Computed values

[r2SCAN+rVV10] rhombohedral Ba2NI (R-3m, rhombohedral): mass per unit volume = 5.52 g/cm³, signed distance to the hull of all other phases (positive above) = -26 meV per atom, cohesive energy of the solid = 3.99 eV per atom
[r2SCAN meta-GGA] monoclinic Cs2Ti2O5 (C2/m, monoclinic): mass per unit volume = 4.54 g/cm³, signed distance to the hull of all other phases (positive above) = -16 meV per atom, cohesive energy of the solid = 5.67 eV per atom
[r2SCAN meta-GGA] monoclinic CaCu2P2 (C2/m, monoclinic), spin-paired calculation: mass per unit volume = 4.89 g/cm³, DOS(E_F) = 0.153 per eV per atom
[r2SCAN+rVV10] orthorhombic KZnScS3 (Cmcm, orthorhombic): mass per unit volume = 3.08 g/cm³, signed distance to the hull of all other phases (positive above) = 23 meV per atom, cohesive energy of the solid = 4.35 eV per atom
[r2SCAN meta-GGA] cubic ScMgCd2 (Fm-3m, cubic): mass per unit volume = 5.84 g/cm³, signed distance to the hull of all other phases (positive above) = -37 meV per atom, cohesive energy of the solid = 2.25 eV per atom, DOS(E_F) = 0.35 per eV per atom
[r2SCAN meta-GGA] LuCuO2 (R-3m): mass per unit volume = 7.76 g/cm³, signed distance to the hull of all other phases (positive above) = 29 meV per atom, cohesive energy of the solid = 6.05 eV per atom
[r2SCAN meta-GGA] cubic IrBe3 (Pm-3m, cubic): mass per unit volume = 9.39 g/cm³, cohesive energy of the solid = 5.00 eV per atom, DOS(E_F) = 0.32 per eV per atom
[r2SCAN+U] orthorhombic Ni3FeO4 (Fmmm, orthorhombic): mass per unit volume = 6.52 g/cm³, signed distance to the hull of all other phases (positive above) = 47 meV per atom